Simulation summary

Compound	Space group	Case	Theory	Remark	Result
GaAs	F-43m	recoiling As atom, bonded to 4 Ga, 144-atom cell at 0 K, kicked along [0.17 -1 0.01], 48° from pointing at a bonded neighbour, on a line that passes 1.6 Å from the Ga atom 4.4 Å ahead, one trajectory after a recoil of 15.7 eV	r2SCAN molecular dynamics	-	potential energy over the perfect crystal's (at 6.57 fs) 0.95 eV; potential energy over the perfect crystal's (at 8.39 fs) 1.49 eV; potential energy over the perfect crystal's (at 12.16 fs) 2.78 eV; potential energy over the perfect crystal's (at 18.21 fs) 4.61 eV; potential energy over the perfect crystal's (at 27.2 fs) 5.67 eV; potential energy over the perfect crystal's (at 39.64 fs) 6.72 eV
Al2O3	-	recoiling O atom, corundum structure, bonded to 4 Al, 190-atom cell at 0 K, kicked along [-0.57 1 -0.43 -0.25], 48° from pointing at a bonded neighbour, on a line that passes 1.1 Å from the O atom 4.5 Å ahead, one trajectory after a recoil of 32.6 eV	RPBE on r2SCAN geometries	not checked against measurements	potential energy over the perfect crystal's (at the trajectory's highest frame) 23.77 eV
HfO₂	-	lattice O atom given an initial recoil energy, monoclinic baddeleyite lattice (a < b < c, β = 99°), single 20.6 eV recoil of an atom with 4-fold Hf coordination, simulation box of 192 atoms at 0 K, initial velocity roughly 3° from [001] and 50° from the vector to a bonded neighbor, along a line passing 0.2 Å from the O atom 2.6 Å in front	HSE06 on r2SCAN geometries	not checked against measurements; may be off, as a trajectory didn't conserve energy well	potential energy over the perfect crystal's (at the trajectory's highest frame) 16.27 eV
MgO	Fm3̄m	lattice Mg atom given an initial recoil energy, PKA coordinated by 6 O, 184-atom supercell, 0 K, recoil direction [0.39 -0.47 -1], 32° from the direction to a bonded neighbor, impact parameter 1.1 Å with the O atom 1.8 Å ahead, single trajectory, PKA energy 61.6 eV	r2SCAN molecular dynamics	-	potential energy over the perfect crystal's (at 386.31 fs) 20.49 eV; potential energy over the perfect crystal's (at 576.9 fs) 14.12 eV
Si	Fd-3m	recoiling Si atom, bonded to 4 Si, 144-atom cell at 0 K, kicked along [1 -0.62 0.12], 43° from pointing at a bonded neighbour, on a line that passes 1.0 Å from the Si atom 3.7 Å ahead, one trajectory after a recoil of 17.2 eV	PBEsol on r2SCAN geometries	not checked against measurements	potential energy over the perfect crystal's (at the trajectory's highest frame) 12.59 eV
CSi	P6₃mc	lattice Si atom given an initial recoil energy, 4H, [0 1 -1 0.21] PKA from one of the symmetry-inequivalent sites, CN = 4 (C), 192-atom box, 0 K, E_PKA = 24.8 eV, 68° off a NN direction, impact parameter b = 1.7 Å for Si at 2.6 Å downrange, single run	r2SCAN molecular dynamics	-	potential energy over the perfect crystal's (at 3.45 fs) 1.79 eV; potential energy over the perfect crystal's (at 5.18 fs) 3.27 eV; potential energy over the perfect crystal's (at 7.87 fs) 5.51 eV; potential energy over the perfect crystal's (at 11.68 fs) 9.05 eV; potential energy over the perfect crystal's (at 17.04 fs) 13.21 eV; potential energy over the perfect crystal's (at 25.5 fs) 15.30 eV
ordered Si₀.₅Ge₀.₅	F4̄3m	lattice Ge atom given an initial recoil energy, 4-fold coordinated by Si, 144 atoms in the cell, 0 K, knock-on direction ≈3° from [100] and 52° from an outward bond vector, Si atom 4.2 Å ahead and 1.8 Å off that line, one run with recoil energy 17.2 eV	RPBE on r2SCAN geometries	not checked against measurements	potential energy over the perfect crystal's (at the trajectory's highest frame) 13.38 eV
Si3N4	-	recoiling N atom, β-Si3N4 structure, on a threefold axis, bonded to 3 Si, 182-atom cell at 0 K, kicked about 3° off [0001], 87° from pointing at a bonded neighbour, on a line that passes 0.1 Å from the N atom 2.9 Å ahead, one trajectory after a recoil of 17.2 eV	HSE06 on r2SCAN geometries	not checked against measurements	potential energy over the perfect crystal's (at the trajectory's highest frame) 15.02 eV
O₂Si	-	lattice O atom given an initial recoil energy, alpha-quartz lattice, 180-atom simulation box at 0 K, single 13.1 eV recoil event along [-0.78 1 -0.22 -0.16] from a site 2-fold coordinated by Si, 89° off head-on with a bonded neighbor, O atom 3.5 Å along and 0.8 Å off the launch line	r2SCAN molecular dynamics	-	potential energy over the perfect crystal's (at 28.66 fs) 10.86 eV; potential energy over the perfect crystal's (at 42.33 fs) 10.73 eV; potential energy over the perfect crystal's (at 64.83 fs) 11.15 eV; potential energy over the perfect crystal's (at 94.82 fs) 10.32 eV; potential energy over the perfect crystal's (at 139.79 fs) 10.08 eV; potential energy over the perfect crystal's (at 211.04 fs) 9.47 eV
AlN	P6₃mc	lattice N atom given an initial recoil energy, wurtzite, PKA bonded to 4 Al, 192-atom supercell at 0 K, recoil direction [0.45 -1 0.55 0.56], 32° from the direction to a bonded neighbor, impact parameter 1.0 Å with the Al atom 1.6 Å ahead, single trajectory at a PKA energy of 22.6 eV	r2SCAN molecular dynamics	-	potential energy over the perfect crystal's (at 293.5 fs) 13.40 eV
C	Fd3̄m	lattice C atom given an initial recoil energy, PKA coordinated by 4 C, 184-atom supercell, 0 K, recoil direction [-1 0.19 0], 47° from the direction to a bonded neighbor, impact parameter 0.7 Å with the C atom 3.5 Å ahead, single trajectory, PKA energy 35.7 eV	r²SCAN	not checked against measurements	potential energy over the perfect crystal's (at the trajectory's highest frame) 28.88 eV